First-principles data

We ran r²SCAN+rVV10 on WS₂ (2H, freestanding monolayer, 2% biaxial compression) with Ti in place of one W atom (remark: such values missed their lab check) and found that its transition level above valence band (0/-1) is 0.71 eV, its transition level below conduction band (0/-1) is 1.40 eV, its transition level relative to the vacuum level (0/-1) is -5.16 eV, its transition level above valence band (-1/-2) is 1.69 eV, its transition level below conduction band (-1/-2) is 0.42 eV and its transition level relative to the vacuum level (-1/-2) is -4.18 eV.
When the Fᵢ-S_O associate in quartz (SiO₂) in P3₂21, No. 154 (charge 0, spin 1/2, about C1 symmetry, nucleus: O with 2 Si at 1.60 to 1.61 Å, 2.65 Å from the atom with the most spin) is calculated with HSE, the isotropic ¹⁷O hyperfine coupling a is -49.0 MHz, the axial ¹⁷O hyperfine coupling b (A∥ = a + 2b) is -9.26 MHz, the quadrupole coupling eQVzz/h of ¹⁷O is -5.54 MHz, the field-gradient asymmetry η is 0.16, the net spin on the atom (in its Voronoi cell) is 0.063 electrons and the net s spin on the atom (in its PAW sphere) is 0.006 electrons.
When lithium- and indium-codoped wurtzite ZnO, with 16.7% and 16.7% of cation sites occupied, respectively (stress-free, one quasi-random Zn32Li8In8O48 cell, lowest unconstrained path found for polarization reversal in 48 formula units) is calculated with r²SCAN (remark: not checked against measurements), the switching barrier is 33.4 meV per formula unit.
When the reaction SiH3N(CH3)2* → N(CH3)2* + SiH3* on Ni/Si-terminated NiSi(111) precovered with 3.5 N(CH3)2 per nm² (1.16 nm² cell) is calculated with harmonic transition-state theory on RPBE//rev-vdW-DF2 (remark: an adsorbed state may be short-lived; the barrier may be far too high, as the path may not begin at the reactant's lowest pose; the layer rearranges into a higher form than its reference, and a lower one may exist; getting through the layer probably has a higher barrier; may be too fast, as any rise to the separated fragments isn't counted; the reactant is unbound in this method, so this means little), the log10 of the forward rate constant in s⁻¹ (200 °C) is -12.2, the log10 of the forward rate constant in s⁻¹ (300 °C) is -8.3 and the log10 of the forward rate constant in s⁻¹ (400 °C) is -5.7.
We ran r²SCAN with half a core hole on an O atom (of a hydroxyl; neighbours Ga at 1.90 Å (which has 4 O), Zn at 2.04 Å (4 O), Zn at 2.26 Å (5 O); H at 1.011 Å; 1.01 Å from the defect) at interstitial H (charge +1; as a hydroxyl; nearest metals Zn at 2.3 Å, Zn at 2.5 Å, Ga at 2.6 Å, Zn at 2.8 Å and Zn at 2.9 Å) in amorphous ternary oxide containing gallium and zinc in a mole ratio of 1 to 2 (1 eV broadening, energy scale calibrated to ZnO's measured peak) (remark: not checked against measurements; a learned potential made the glass) and found that its peak cross-section of the O K-edge absorption (1st of 3 peaks) is 0.91 Mb, its peak cross-section of the O K-edge absorption (2nd of 3 peaks) is 1.30 Mb and its peak cross-section of the O K-edge absorption (3rd of 3 peaks) is 0.48 Mb.
We ran optB88-vdW//rev-vdW-DF2 on dissociation of adsorbed CN into adsorbed C and N atoms on the Al/Ru-terminated RuAl(110) surface (remark: the same calculation in rev-vdW-DF2 missed its lab check; the surface itself rearranges) and found that its activation barrier from the adsorbed reactant is 1.47 eV.
When N₂O* → N₂* + O* on Rh(111) with 2.5 Me-amd per nm² (1.57 nm² cell, Me-amd: N,N'-dimethylacetamidinate) is calculated with harmonic transition-state theory on optB88-vdW//rev-vdW-DF2 (remark: the same calculation in rev-vdW-DF2 missed its lab check on clean surfaces' barriers), the log10 of the forward rate constant in s⁻¹ (200 °C) is 12.5, the log10 of the forward rate constant in s⁻¹ (300 °C) is 12.5, the log10 of the forward rate constant in s⁻¹ (400 °C) is 12.6, the log10 of the backward rate constant in s⁻¹ (300 °C, per site at unit coverages) is -8.6 and the log10 of the reaction probability per collision from the gas (300 °C, if the layer doesn't block it) is 0.0.
We ran r²SCAN on an O atom (bonded to 3 In and 1 Zn; 3.84 Å from the defect) at an O vacancy holding one H (charge +1; as H on metal; the missing O was bonded to 2 In, 1 Ga and 1 Zn; nearest metals In at 2.0 Å, In at 2.1 Å, Ga at 2.7 Å, Zn at 2.9 Å and Zn at 3.0 Å) in In-Ga-Zn oxide (amorphous, 3:2:1 metal atomic ratio) (remark: not checked against measurements; a learned potential made the glass; without the cell's charged background, about 0.2 eV higher per unit of positive charge; with the core hole its sign may differ) and found that its initial-state O 1s binding-energy shift (relative to its element's mean in the defect-free film) is -0.77 eV and its initial-state O 1s binding-energy shift (relative to the same atom without the defect) is -0.21 eV.
When InSb (F-43m) with Si on 1.56% of the In sites (2.3×10²⁰ cm⁻³) (periodic array of neutral dopants, at the undoped r2SCAN+rVV10 lattice, no spin-orbit coupling) is calculated with TASK on r²SCAN geometries (remark: not checked against measurements), the dopant scattering potential for electrons (rms matrix element times cell volume, between states 0.83 Å⁻¹ apart and 0.75 eV from the band edge) is 320 eV Å³.
We ran HSE on oxygen vacancy with incorporated fluorine near the interface between amorphous ZrO₂ and the amorphous Al₂O₃ beneath it (0.1 Å into the amorphous Al2O3 from interface 1) (remark: one site in one model) and found that its net spin moment (charge state 0) is 1 μB, its length of the F atom's shortest bond, to Al (charge state 0) is 1.797 Å, its intrinsic atomic orbital (IAO) charge of the F atom (charge state 0) is -0.53 e and its largest Hirshfeld spin of one atom, on Zr (charge state 0) is 0.39 μB.
When the reaction Si2H6* → 2 SiH3* on Ni-terminated δ-Ni2Si(100) (axes b < a < c) precovered with 5.7 Cl per nm² (1.05 nm² cell) is calculated with rev-vdW-DF2 (remark: this method missed its lab check on clean surfaces' barriers; a lower path, on which other bonds change too, may exist; the clean surface was searched harder than the layer), the energy of the transition state less that on the clean surface, both relative to the gas is 1.70 eV.
We ran RPBE on r²SCAN geometries on scandium impurity atoms dissolved in RhAl in Pm-3m, No. 221 (rich limits set by the pure elements or spontaneous vacancies, ignoring other compounds) (remark: the same calculation in r2SCAN missed its lab check; may not be converged with the cell's size; this route is in doubt) and found that its equilibrium activation energy of diffusion by Rh vacancies, from its most stable site (Rh-rich) is 8.60 eV and its equilibrium activation energy of diffusion by Rh vacancies, from its most stable site (Al-rich) is 3.84 eV.
When the point defect Cr_B in c-BAs (net spin 2 μB at charge +1 and 3 μB at charge 0) is calculated with HISS (remark: may be a broken-symmetry spin state; from an extrapolated curve; such barriers missed their lab check, and real ones can be far lower), the classical capture barrier from the configuration-coordinate curves (hole capture at charge 0) is 0.02 eV.
We ran r²SCAN on an O atom (bonded to 2 Ga and 1 Zn; 3.95 Å from the defect) at an O vacancy with one H 2.3 Å away (charge -1; as H on metal; the missing O was bonded to 1 Ga and 3 Zn; the metals nearest to the vacant site are Ga at 1.5 Å, Zn at 1.7 Å, Zn at 1.7 Å, Zn at 2.6 Å and In at 3.4 Å) in In-Ga-Zn oxide (amorphous, 1:3:6 metal atomic ratio) (remark: not checked against measurements; a learned potential made the glass; metals trap two of the electrons, and in HSE06 such forms are almost never as stable as charge +1; without the cell's charged background, about 0.2 eV higher per unit of positive charge; with the core hole its sign may differ) and found that its initial-state O 1s binding-energy shift (relative to its element's mean in the defect-free film) is -0.23 eV and its initial-state O 1s binding-energy shift (relative to the same atom without the defect) is -0.06 eV.
When Si-Ge bond oxidation in an aqueous medium with HO₂⁻ as the oxidant (SiGe represented by a SiF₃-Ge(SiH₃)₃ cluster) (3 further explicit waters, etchant at 1 mol/L, multistep oxidation) is calculated with LC-ωPBE-D3(BJ)/SMD//B3LYP-D4 (remark: this method missed its lab check), the Gibbs energy of the reactant complex relative to the separated reactants (25 °C) is 21.1 kJ/mol, the Gibbs energy of the intermediate relative to the separated reactants (adduct, 25 °C) is -54.4 kJ/mol, the Gibbs energy of the second transition state relative to the separated reactants (Ge-O forms, Si-Ge breaks, O-O breaks and H transfer, 25 °C) is 4.9 kJ/mol and the Gibbs energy of the product complex relative to the separated reactants (25 °C) is -503.1 kJ/mol.
We ran harmonic transition-state theory on RPBE//rev-vdW-DF2 on the reaction RuCp2* + O* → Ru(cyclo[CCHCHCHCH])(Cp)* + OH* on Ru(0001) (remark: an adsorbate's ring lies on the surface, and has nearly left its metal) and found that its log10 of the backward rate constant in s⁻¹ (300 °C, per site at unit coverages) is -3.3.
When an O atom (bonded to 3 In; 3.16 Å from the defect) at interstitial H (charge -1; as a hydroxyl; nearest metals Zn at 2.5 Å, Zn at 2.5 Å, In at 2.6 Å, In at 2.9 Å and In at 3.1 Å) in amorphous ternary oxide containing indium and zinc in a mole ratio of 1 to 1 is calculated with HSE06 on r²SCAN geometries (remark: such values missed their lab check; a learned potential made the glass; it may ionize in a larger cell; metals trap two of the electrons, and in HSE06 such forms are almost never as stable as charge +1; includes a lasting rearrangement of the glass), the quadrupole coupling C_Q of ¹⁷O is 4.91 MHz.
We ran LAK on LuAlSi in Cmcm, No. 63 (remark: not checked against measurements) and found that its ballistic conductance per area (across the (111) plane) is 0.458 ×10¹⁵ S/m² and its ballistic conductance per area (mean over all planes) is 0.405 ×10¹⁵ S/m².
We ran optB88-vdW//rev-vdW-DF2 on the fragmentation of adsorbed CH₃N(CH)CH₂ into CH₃NCH₂ and CH adspecies on Al-terminated Ni₂Al₃(10-11) (remark: the same calculation in rev-vdW-DF2 missed its lab check) and found that its activation barrier from the adsorbed reactant is 0.96 eV.
When a neutral N atom on Si's site in H-terminated Si(001)-(2×1) under −1.5% biaxial strain (2.29 nm² cell) is calculated with HSE06-D3(BJ)//r²SCAN+rVV10 (remark: r2SCAN+rVV10 missed its lab check), the segregation energy from the ninth atomic layer to the top atomic layer, with that site's H gone to the gas as ½ H2 (negative if favourable) is -1.43 eV.
When an O atom (of a hydroxyl; neighbours Ga at 2.02 Å (which has 5 O), Ga at 2.04 Å (5 O); H at 0.967 Å; 0.97 Å from the defect) at interstitial H (charge -1; as a hydroxyl; nearest metals Ga at 2.4 Å, Ga at 2.5 Å, Ga at 2.9 Å, Ga at 3.0 Å and Ga at 3.2 Å) in amorphous ternary oxide containing gallium and zinc in a mole ratio of 5 to 1 is calculated with r²SCAN ΔSCF (remark: a learned potential made the glass; metals trap two of the electrons; includes a lasting rearrangement of the glass; without the cell's charged background, about 0.2 eV higher per unit of positive charge), the core-level O 1s binding-energy shift (relative to its element's mean in the defect-free film) is 0.41 eV.
We ran HSE06 on r²SCAN geometries on a Ga atom (bonded to 4 O; 3.48 Å from the defect) at an O vacancy holding two H (charge 0; as two H on metals; the missing O was bonded to 2 In, 1 Ga and 1 Zn; nearest metals In at 2.0 Å, Ga at 2.3 Å, Zn at 2.6 Å, In at 2.6 Å and Zn at 3.5 Å) in a-InGaZnO₄ (low density, 4.75 g/cc) (remark: such values missed their lab check; a learned potential made the glass; includes a lasting rearrangement of the glass) and found that its quadrupole coupling C_Q of ⁷¹Ga is -27.6 MHz.
We ran GGA-PBEsol on W on Mo's site in a stack of amorphous Al2O3 between Mo(110) electrodes with 6.2 more O per nm² (in the electrode's outer plane at interface 1, at a site bonded to 6 Mo + 3 O, 8.9×10¹³ per cm²) (remark: one site in one model) and found that its Bader charge of the W atom is 0.65 e.
When the H-transfer step from adsorbed CoH(PF₃)₃ to the Co(0001) surface, CoH(PF₃)₃* → Co(PF₃)₃* + H* is calculated with rev-vdW-DF2 (remark: this method missed its lab check), the activation barrier from the adsorbed reactant is 0.22 eV.
We ran HSE06 ΔSCF on r²SCAN+rVV10 geometries on a Si atom (bonded to 3 Cl and Si) of intact adsorbed Si2Cl6 on clean monoclinic HfO₂(-111) surface (coverage 0.76 per nm²) (remark: not checked against measurements; at best metastable, as a reacted form is lower) and found that its core-level Si 2p3/2 binding-energy shift (relative to Si bonded to 3 Cl and Si in gaseous Si2Cl6) is -1.54 eV.
When an O atom (bonded to 1 In and 2 Ga at 1.84 to 2.08 Å) in In-Ga-Zn oxide (amorphous, 4:1:1 metal atomic ratio) (defect-free, quenched sample 5) is calculated with r²SCAN with semicore states (remark: such values missed their lab check; a learned potential made the glass), the quadrupole coupling C_Q of ¹⁷O is 4.51 MHz.
When an O atom (bonded to 4 In; 2.48 Å from the defect) at interstitial H (charge -1; as H on metal; nearest metals In at 1.7 Å, Zn at 1.8 Å, In at 2.1 Å, In at 3.3 Å and In at 3.4 Å) in amorphous ternary oxide containing indium and zinc in a mole ratio of 2 to 1 is calculated with r²SCAN (remark: such values missed their lab check; a learned potential made the glass; usually not the lowest form at this charge), the quadrupole coupling C_Q of ¹⁷O is -1.60 MHz and the field-gradient asymmetry η is 0.66.
When Si–Ge bond cleavage in Si(GeH₃)(SiH₃)(OH)-GeH₃ (a cluster model of SiGe) by OH⁻ in aqueous solution (3 further explicit waters, etchant at 1 mol/L, associative path) is calculated with ωB97M-V/C-PCM//B3LYP-D4 (remark: this method missed its lab check; the change with temperature is unreliable; ωB97M-V's barriers for Ge and SiGe are far above those from measured etch rates), the log10 of the Eyring rate per bond in s⁻¹ (80 °C, 1 mol/L of etchant) is 5.4.
When a C atom (bonded to 2 H, O and C) of intact adsorbed EtOH on hydroxyl-covered α-Al₂O₃(1-102) bearing 4.1 bridging and 4.1 terminal OH per nm² (coverage 0.82 per nm²) is calculated with r²SCAN ΔSCF on r²SCAN+rVV10 geometries, the core-level C 1s binding energy (from the vacuum level of the adsorbate-free surface, calibrated to one measured line) is 291.80 eV.
We ran LDA on r²SCAN+rVV10 geometries on a free-standing (101) slab of tetragonal (P42/nmc) ZrO₂ with 5 cation layers (indexed on a 3.6 × 3.6 × 5.2 Å cell, with 4 × (O replaced by 2 F) on each face per 45 Å² cell) (remark: not checked against measurements; it may have no barrier to the lower form; only metastable) and found that its surface energy (mean of both faces, relative to the crystal and free HF and H2O at 0 K) is -1.1 J/m², its energy relative to the bulk monoclinic (P21/c) phase and free HF and H2O at 0 K is -248.2 meV per cation and its magnitude of the difference between its faces' vacuum levels is 0.02 eV.
When a K substitutional on Zn in B4 zinc oxide (charge 0, spin 1/2, about Cs symmetry, nucleus: Zn with 4 O at 1.93 to 2.04 Å, 2.04 Å from the atom with the most spin, mean of 2 alike) is calculated with DD-PBE0 on HSE06 geometries (remark: the isotropic part lacks core polarization), the isotropic ⁶⁷Zn hyperfine coupling a is -16.0 MHz and the axial ⁶⁷Zn hyperfine coupling b (A∥ = a + 2b) is -1.12 MHz.
When the reaction AlFI₃* → AlFI₂* + I* on Al-terminated D023-ZrAl₃(110) is calculated with harmonic transition-state theory on optB88-vdW//rev-vdW-DF2 (remark: the same calculation in rev-vdW-DF2 missed its lab check on barriers), the log10 of the forward rate constant in s⁻¹ (200 °C) is 8.0, the log10 of the forward rate constant in s⁻¹ (300 °C) is 8.8, the log10 of the forward rate constant in s⁻¹ (400 °C) is 9.4 and the log10 of the backward rate constant in s⁻¹ (300 °C, per site at unit coverages) is -0.9.